DFT results

At the WC level, Ag2PdPt5 [Amm2] (remark: doubtful: it includes the strain energy of another functional's geometry) shows a mixing energy relative to Ag$_{3}$Pt$_{5}$ and Pd$_{3}$Pt$_{5}$ in the Amm2 structure of -8.256 meV atom⁻¹.